Relaxed structures from a DFT study of F on C's site next to Ti on Si's site in SiC (P63mc)

They can include metastable forms and reference structures, such as a clean host or a free molecule. Learned potentials proposed many of the starting structures, and made any amorphous part.

A periodic cell (C199FSi199Ti, net moment 1 μB), relaxed in r2SCAN:
400
Lattice="15.3894 0 0 -7.6947 13.3276 0 0 0 20.1543" pbc="T T T"
Si 6.153 0.003 -0.001
Si 7.691 2.668 -0.002
Si 6.153 5.332 -0.001
Si 9.23 5.333 -0.002
Si -1.542 7.999 0
Si 1.536 7.998 -0.001
Si 10.769 7.998 -0.001
Si -3.081 10.664 0
Si -0.003 10.664 0
C 12.282 0.009 1.845
C 1.552 2.684 1.848
C 13.828 2.686 1.845
C 6.146 10.642 1.848
C 3.084 0.008 1.863
C 6.149 0.003 1.89
C 9.221 0.004 1.881
C 15.379 0.006 1.875
C 4.614 2.669 1.885
C 7.689 2.669 1.887
C 10.764 2.671 1.879
C -0.002 5.337 1.882
C 3.076 5.336 1.887
C 6.152 5.333 1.888
C 9.228 5.334 1.887
C 12.302 5.34 1.881
C -1.544 8.001 1.89
C 1.535 7.999 1.888
C 4.612 7.996 1.887
C 7.69 7.997 1.885
C 10.766 8.001 1.89
C -3.085 10.666 1.892
C -0.006 10.665 1.89
C 3.072 10.661 1.882
C 9.23 10.653 1.863
Si -0.006 1.84 2.423
Si -6.129 12.424 2.45
Si 6.098 12.413 2.423
Si 3.074 1.783 2.505
Si 6.151 1.78 2.52
Si 9.228 1.78 2.516
Si 12.303 1.782 2.497
Si 4.613 4.446 2.519
Si 7.691 4.445 2.519
Si 10.767 4.446 2.516
Si -1.548 4.458 2.504
Si 1.537 4.451 2.513
Si -3.084 7.114 2.52
Si -0.005 7.113 2.519
Si 3.074 7.111 2.52
Si 6.151 7.109 2.519
Si 9.229 7.11 2.52
Si -4.623 9.776 2.521
Si -1.545 9.777 2.522
Si 1.533 9.775 2.519
Si 4.609 9.771 2.513
Si 7.688 9.774 2.505
Si -3.083 12.444 2.521
Si -0.008 12.442 2.52
Si 3.06 12.44 2.504
C -0.006 1.841 4.281
C -6.155 12.439 4.336
C 6.097 12.412 4.281
C 3.07 1.78 4.404
C 6.15 1.78 4.415
C 9.23 1.779 4.411
C 12.31 1.778 4.394
C 1.535 4.441 4.415
C 4.613 4.444 4.415
C 7.691 4.445 4.415
C 10.769 4.445 4.411
C -1.547 4.458 4.393
C -3.087 7.118 4.415
C -0.005 7.112 4.414
C 3.074 7.11 4.415
C 6.152 7.111 4.415
C 9.228 7.112 4.415
C -4.636 9.788 4.422
C -1.55 9.78 4.418
C 1.533 9.776 4.414
C 4.616 9.778 4.415
C 7.688 9.779 4.404
C -3.1 12.449 4.422
C -0.013 12.442 4.415
C 3.06 12.438 4.393
Si 15.349 0.023 4.509
Si 3.049 0.013 5.04
Si 6.143 0.004 5.042
Si 9.225 0.001 5.036
Si -1.543 2.681 5.01
Si 1.531 2.658 5.027
Si 4.611 2.667 5.038
Si 7.692 2.667 5.038
Si 10.772 2.666 5.034
Si -3.083 5.338 5.036
Si -0.005 5.334 5.037
Si 3.074 5.332 5.04
Si 6.153 5.333 5.039
Si 9.231 5.333 5.038
Si -1.545 8.001 5.04
Si 1.535 7.999 5.039
Si 4.614 8 5.04
Si 7.69 8.001 5.038
Si 10.763 8.006 5.042
Si -3.091 10.67 5.045
Si -0.007 10.665 5.04
Si 3.072 10.665 5.037
Si 6.159 10.673 5.027
Si 9.208 10.68 5.04
Si 4.601 13.323 5.01
F 15.182 0.119 6.11
C 3.03 0.001 6.942
C 6.14 0.001 6.93
C 9.226 0.001 6.926
C 1.526 2.638 6.928
C -1.515 2.719 6.883
C 4.611 2.662 6.929
C 7.694 2.666 6.927
C 10.779 2.662 6.922
C -3.082 5.337 6.926
C 0.006 5.341 6.928
C 3.075 5.329 6.929
C 6.155 5.331 6.928
C 9.233 5.332 6.927
C -4.625 8.01 6.93
C -1.543 8 6.928
C 1.537 7.998 6.928
C 4.618 8 6.929
C 7.695 8.003 6.929
C -6.18 10.704 6.942
C -3.088 10.668 6.934
C -0.005 10.664 6.928
C 3.073 10.652 6.928
C 6.173 10.687 6.928
C 4.582 13.281 6.883
Si 10.79 0.878 7.547
Si 12.329 3.544 7.547
Ti 14.031 0.784 7.629
Si 4.596 0.887 7.564
Si 7.69 0.888 7.557
Si 3.07 3.544 7.558
Si 0.001 3.555 7.553
Si 6.155 3.552 7.558
Si 9.24 3.551 7.555
Si -1.538 6.22 7.556
Si 1.539 6.223 7.558
Si 4.617 6.219 7.56
Si 7.696 6.221 7.558
Si 10.771 6.224 7.557
Si -3.081 8.889 7.561
Si -0.002 8.886 7.558
Si 3.075 8.884 7.558
Si 6.161 8.897 7.558
Si 9.225 8.904 7.564
Si 1.539 11.55 7.556
Si 4.616 11.55 7.553
Si -4.626 11.556 7.575
Si -1.544 11.552 7.561
Si 1.518 0.878 7.718
Si 7.693 11.574 7.718
C 4.625 0.884 9.461
C 7.702 0.886 9.454
C 10.788 0.88 9.451
C 0.011 3.55 9.461
C 9.241 3.55 9.451
C 12.326 3.545 9.451
C 3.081 3.554 9.457
C 6.159 3.552 9.454
C -1.534 6.217 9.453
C 1.542 6.219 9.455
C 4.619 6.218 9.455
C 7.698 6.218 9.454
C 10.778 6.215 9.454
C -3.075 8.883 9.457
C 0.002 8.884 9.454
C 3.08 8.883 9.455
C 6.157 8.882 9.457
C 9.241 8.881 9.461
C -4.615 11.55 9.475
C -1.536 11.549 9.457
C 1.543 11.548 9.453
C 4.626 11.544 9.461
C 1.585 0.897 9.58
C 13.881 0.871 9.608
C 7.71 11.507 9.58
Si -1.525 2.668 10.103
Si 1.552 2.679 10.118
Si 4.62 2.664 10.08
Si 7.7 2.663 10.075
Si 10.784 2.659 10.071
Si -3.071 5.324 10.074
Si 0.005 5.329 10.079
Si 3.081 5.331 10.077
Si 6.159 5.329 10.076
Si 9.238 5.327 10.075
Si -4.61 7.99 10.079
Si -1.535 7.994 10.077
Si 1.541 7.995 10.077
Si 4.618 7.994 10.077
Si 7.698 7.995 10.08
Si -6.135 10.639 10.128
Si 6.151 10.644 10.118
Si -3.072 10.659 10.085
Si 0.004 10.66 10.077
Si 3.082 10.659 10.079
Si -4.586 13.321 10.128
Si -1.53 13.325 10.079
Si 1.548 13.325 10.074
Si 4.622 13.314 10.103
Si -7.661 13.308 10.156
C -1.532 2.673 11.991
C 1.544 2.674 11.997
C 4.62 2.664 11.97
C 7.699 2.664 11.964
C 10.778 2.662 11.963
C -3.073 5.328 11.966
C 0.004 5.332 11.971
C 3.08 5.33 11.968
C 6.159 5.329 11.966
C 9.237 5.329 11.964
C -4.611 7.993 11.97
C -1.535 7.994 11.967
C 1.541 7.995 11.967
C 4.619 7.995 11.968
C 7.698 7.995 11.97
C -6.138 10.651 12.005
C -3.07 10.658 11.976
C 0.004 10.66 11.967
C 3.079 10.659 11.971
C 6.15 10.654 11.997
C -7.677 13.317 12.03
C -4.599 13.317 12.005
C -1.533 13.325 11.97
C 1.544 13.325 11.966
C 4.614 13.318 11.991
Si 0.006 1.778 12.621
Si 3.084 1.776 12.611
Si 6.161 1.775 12.597
Si 9.238 1.775 12.593
Si 12.316 1.775 12.603
Si -1.535 4.446 12.606
Si 1.542 4.448 12.61
Si 4.619 4.442 12.597
Si 7.698 4.441 12.594
Si 10.777 4.44 12.593
Si -3.074 7.104 12.596
Si 0.003 7.108 12.597
Si 3.08 7.107 12.597
Si 6.158 7.106 12.597
Si 9.238 7.105 12.597
Si -4.603 9.765 12.615
Si -1.533 9.77 12.599
Si 1.541 9.771 12.597
Si 4.613 9.768 12.61
Si 7.699 9.769 12.611
Si -6.139 12.43 12.633
Si -3.064 12.432 12.615
Si 0.006 12.437 12.596
Si 3.077 12.434 12.606
Si 6.158 12.434 12.621
C 0.003 1.779 14.51
C 3.082 1.776 14.503
C 6.158 1.775 14.492
C 9.235 1.776 14.49
C 12.313 1.777 14.497
C -1.537 4.446 14.499
C 1.541 4.447 14.501
C 4.618 4.442 14.492
C 7.696 4.442 14.491
C 10.775 4.442 14.49
C -3.075 7.107 14.492
C 0.001 7.109 14.493
C 3.078 7.108 14.492
C 6.157 7.107 14.492
C 9.236 7.107 14.492
C -4.608 9.768 14.506
C -1.535 9.771 14.495
C 1.539 9.772 14.493
C 4.614 9.77 14.501
C 7.697 9.771 14.503
C -6.147 12.434 14.518
C -3.069 12.434 14.506
C 0.002 12.437 14.492
C 3.076 12.436 14.499
C 6.155 12.436 14.51
Si 6.161 -0.001 15.118
Si 9.233 -0.001 15.115
Si 12.31 -0.001 15.118
Si -1.539 2.668 15.118
Si 1.542 2.668 15.121
Si 4.621 2.666 15.116
Si 7.697 2.665 15.113
Si 10.772 2.666 15.111
Si -3.077 5.332 15.115
Si 0.001 5.335 15.119
Si 3.08 5.333 15.116
Si 6.157 5.33 15.114
Si 9.235 5.33 15.113
Si -4.613 7.993 15.118
Si -1.537 7.996 15.116
Si 1.539 7.996 15.115
Si 4.616 7.994 15.116
Si 7.697 7.993 15.116
Si -6.15 10.656 15.125
Si -3.071 10.658 15.123
Si 0.002 10.661 15.116
Si 3.075 10.659 15.119
Si 6.155 10.658 15.121
Si -7.692 13.326 15.122
Si -4.609 13.326 15.125
C 0 0 17.007
C 3.082 0.001 17.01
C 6.158 0 17.006
C 9.23 0 17.002
C 12.307 0.001 17.004
C -1.542 2.669 17.004
C 1.541 2.669 17.006
C 4.62 2.667 17.003
C 7.694 2.666 17.002
C 10.769 2.668 16.998
C -3.08 5.334 17.002
C -0.001 5.335 17.005
C 3.079 5.334 17.003
C 6.156 5.331 17.003
C 9.233 5.331 17.002
C -4.616 7.995 17.006
C -1.54 7.997 17.006
C 1.538 7.997 17.004
C 4.615 7.994 17.003
C 7.695 7.993 17.002
C -6.155 10.659 17.01
C -3.076 10.661 17.01
C -0.001 10.662 17.006
C 3.074 10.661 17.005
C 6.154 10.659 17.006
Si 1.54 0.89 17.629
Si 4.621 0.892 17.632
Si 7.693 0.89 17.634
Si 10.766 0.892 17.626
Si 13.848 0.89 17.626
Si -0.001 3.558 17.628
Si 3.082 3.558 17.628
Si 6.157 3.555 17.633
Si 9.231 3.556 17.631
Si 12.305 3.558 17.626
Si -1.541 6.221 17.634
Si 1.539 6.221 17.634
Si 4.617 6.22 17.634
Si 7.694 6.218 17.633
Si 10.77 6.22 17.634
Si -3.078 8.885 17.637
Si -0.001 8.886 17.635
Si 3.077 8.884 17.634
Si 6.155 8.879 17.628
Si 9.233 8.88 17.632
Si -4.615 11.55 17.634
Si 4.613 11.549 17.628
Si 7.694 11.549 17.629
Si -1.539 11.552 17.637
Si 1.536 11.551 17.634
C 1.538 0.892 19.522
C 4.619 0.894 19.525
C 7.689 0.892 19.529
C 10.76 0.895 19.516
C 13.843 0.893 19.518
C -0.003 3.56 19.519
C 3.084 3.561 19.518
C 6.155 3.557 19.529
C 9.228 3.558 19.527
C 12.299 3.562 19.516
C -1.543 6.223 19.529
C 1.538 6.222 19.529
C 4.616 6.22 19.53
C 7.692 6.219 19.529
C 10.767 6.223 19.529
C -3.081 8.887 19.533
C -0.003 8.887 19.531
C 3.075 8.885 19.529
C 6.153 8.877 19.518
C 9.23 8.881 19.525
C 7.691 11.55 19.522
C -4.618 11.551 19.526
C -1.542 11.553 19.533
C 1.534 11.552 19.529
C 4.611 11.55 19.519
Si 3.082 0.005 20.134
Si 9.226 0.003 20.148
Si 12.295 0.006 20.123
Si 15.384 0.003 20.129
Si 1.546 2.677 20.125
Si 4.617 2.67 20.149
Si 10.765 2.67 20.145
Si 13.837 2.677 20.123
Si -0.002 5.335 20.148
Si 12.305 5.336 20.148
Si 7.691 7.994 20.149
Si 3.073 10.662 20.148
Si 6.149 10.651 20.125
Si 9.231 10.656 20.134
Si 3.077 5.334 20.151
Si 4.614 7.996 20.151
